Simulation summary

At the GGA-PBEsol level, Ti4Mo (space group I4/m) (+1.5% uniaxial strain along [100], other dimensions held) shows a D(E) averaged from about 0.2 eV below to about 0.2 eV above E<sub>F</sub> of 1.556 states/eV per atom, an E(ε) − E(0) of 1.421 meV per atom and an applied uniaxial stress (σ > 0 for tension) of 2.591 GPa.
According to PET-MAD-S 1.6+D3(BJ) (machine-learned potential), YScGaN<sub>3</sub> (space group #44) (at a pressure of 7.5 GPa) has a cell volume per atom of 11.4 Å³ per atom.
According to PET-MAD-S 1.6 (machine-learned potential), InGaAlP3 (space group P3m1) has a G<sub>VRH</sub> of 39.99 GPa, a VRH Young's modulus of 101.6 GPa, a second-order elastic constant C<sub>11</sub> of 134.0 GPa, a second-order elastic constant C<sub>12</sub> of 46.26 GPa, a second-order elastic constant C<sub>13</sub> of 38.43 GPa and a second-order elastic constant C<sub>33</sub> of 149.1 GPa.
At the GGA-PBEsol level, NiAsO<sub>2</sub> (space group #1) (ferromagnetic configuration) shows a magnetic moment of 0.14 μB per atom.
According to GGA-PBEsol, Pd2CeCaAs2 (space group Pmma) (-2.4% strain applied along the [001] axis) has a lattice constant a of 7.689 Å, a unit-cell edge length b of 4.360 Å, a c-axis length of 7.227 Å, a D<sub>calc</sub> of 7.443 g/cm3, a mean nearest-neighbour (NN) spacing of 2.648 Å and a smallest first-neighbour distance of palladium of 2.439 Å.
At the r2SCAN-L level, Nb<sub>2</sub>PtPd<sub>3</sub> (space group #25) (remark: doubtful: it includes the strain energy of another functional's geometry) shows a ΔE<sub>f</sub> of -0.48 eV atom⁻¹.
At the MACE-MPA-0 (machine-learned potential) level, Fe<sub>2</sub>PbSi (space group #123) shows a ΔE<sub>f</sub> of 0.22 eV atom⁻¹.
At the r2SCAN+rVV10 level, ordered CdSe<sub>0.5</sub>Te<sub>0.5</sub> (space group #59) shows a ΔE<sub>f</sub> of -0.50 eV atom⁻¹.
According to v2-sregTM, ScIrCoGe (space group #216) has a theoretical band-gap energy of 0.00 eV.
At the HLE16 level, ScNbO4 (space group Cmmm) (+0.8% uniaxial strain along [100]) shows an average electron effective mass of 0.94 mₑ.
At the GGA-PBEsol level, La4NbAs2Te (space group P2/m) shows a ΔE<sub>f</sub> of -0.72 eV atom⁻¹.
According to MACE-MPA-0 (machine-learned potential), Sc<sub>2</sub>CrMnCSi<sub>2</sub> (space group #8) (33% unlike-species pairs, Cm ordering) has a cell volume per atom of 14.2 Å³ per atom.
According to r²SCAN, CuBC<sub>4</sub>N<sub>4</sub> (space group #215) (+2% isotropic strain within the (110) plane) has an E(ε) − E(0) of 1.664 meV per atom and an avg. in-plane stress (+ = tension) of 0.991 GPa.
According to PET-OMat-S (machine-learned potential), Ti2Cr2N3 (space group I4/mmm) has a G<sub>VRH</sub> of 123.9 GPa, a VRH Young's modulus of 291.1 GPa, a second-order elastic constant C<sub>11</sub> of 457.7 GPa, a second-order elastic constant C<sub>12</sub> of 70.80 GPa, a second-order elastic constant C<sub>13</sub> of 37.03 GPa and a second-order elastic constant C<sub>33</sub> of 224.2 GPa.
According to GGA-PBEsol, NaBiTi<sub>2</sub>O<sub>6</sub> (space group #12) has an isotropic aggregate V<sub>S</sub> of 2.867 km s⁻¹ and a θ<sub>D</sub> from the mean sound velocity of 383.4 K.
According to GGA-PBEsol, Ti<sub>5</sub>In<sub>2</sub>N<sub>3</sub> (space group #166) has a cell volume per atom of 13.1 Å³ per atom.
According to HSE12s+SOC, C<sub>6</sub>H<sub>8</sub>Cl<sub>2</sub>N<sub>2</sub>Pt (space group #13) has an average electron effective mass of 1.35 mₑ.
According to r²SCAN, Cs<sub>6</sub>H<sub>4</sub>ClF (space group #12) (remark: doubtful) has a harmonic mean of the directional hole effective masses of 1.779 mₑ.
According to HSE, M-fergusonite LuNbO<sub>4</sub> (using the DyNbO<sub>4</sub> cell parameters) (remark: doubtful) has an average electron effective mass of 1.32 mₑ.
At the vdW-DF-cx level, Ca<sub>2</sub>LaPt<sub>2</sub>PdPb<sub>3</sub> (space group #38) (remark: doubtful: it includes the strain energy of another functional's geometry) shows a ΔE<sub>f</sub> of -0.74 eV atom⁻¹.
According to HSE06@PBE, Ga<sub>4</sub>CO<sub>4</sub> (space group #36) has a theoretical band-gap energy of 4.20 eV.
At the PBEsol+DMFT level, D019 Fe<sub>3</sub>Ga (space group #194) shows a maximum PM-phase persistent d-shell moment of 1.463 μ_B, a maximum equal-time d-shell moment of 2.184 μ_B and a m*/m<sub>band</sub> of 3.748.
At the WC level, BaTeWO<sub>6</sub> (space group #143) (remark: doubtful) shows a harmonic mean of the directional hole effective masses of 3.389 mₑ.
At the optPBE-vdW level, NaRuBiSbO6 (space group R3) (+1.2% biaxial strain in the (0001) plane) shows a magnetic moment of 0.10 μB per atom.
According to EAM (force field), Ta<sub>5</sub>Al (space group #65) (+0.75% [010] uniaxial strain) (remark: doubtful: it relaxed to a cell whose proportions differ from the given one's by over 8%) has an E(ε) − E(0) of 0.524 meV per atom and an applied uniaxial stress (σ > 0 for tension) of 1.245 GPa.
According to PET-OMat-S (machine-learned potential), Er3PbB (space group Pm-3m) (remark: without LO-TO splitting) has a highest Γ-point phonon frequency of 410 cm-1.
According to sX-LDA, chalcopyrite CdSnAs<sub>2</sub> (-1.5% isotropic strain within the (001) plane) has a theoretical direct band gap of 0.250 eV, an E(ε) − E(0) of 3.054 meV per atom and an avg. in-plane stress (+ = tension) of -1.171 GPa. As measured, unstrained CdSnAs2 (chalcopyrite, I-42d) has a band gap of 0.26 eV (298 K).
At the GGA-PBEsol level, B20 CrGe (space group #198) (at a pressure of 6 GPa) shows a magnetic moment of 0.30 μB per atom.
According to r2SCAN+SOC, CeMnCuGe<sub>2</sub> (space group #119) has a D(E) averaged from about 0.2 eV below to about 0.2 eV above E<sub>F</sub> of 0.533 states/eV per atom, a maximum local spin moment of 3.596 μ_B and a max. abs. orbital moment on a single atom of 0.187 μ_B.
According to GGA-PBEsol, InGaAsSb (space group #47) has a cell volume per atom of 22.5 Å³ per atom.
According to GGA-PBEsol, gamma''-NbNi3 (space group I4/mmm) (+2% uniaxial strain along [001], other dimensions held) has a D(E) averaged from about 0.2 eV below to about 0.2 eV above E<sub>F</sub> of 0.420 states/eV per atom, a Fermi velocity averaged over the Fermi surface of 4.002 10⁵ m/s, an E(ε) − E(0) of 4.510 meV per atom and an applied uniaxial stress (σ > 0 for tension) of 6.490 GPa.
At the GGA-PBEsol level, orthorhombic ZnGeN2 (space group Pna21) (+2.25% uniaxial strain along [100], other dimensions held) shows an average electron effective mass of 0.17 mₑ.